At the HSE06 level, Ca2Ir2Ni (Immm) shows a density of states within about 0.2 eV of the Fermi level of 0.295 states/eV per atom.
According to PBEsol, the (10-10) facet of Sc3IrO (R-3c) (5.3 Å film) has a surface energy of 1.46 J/m2.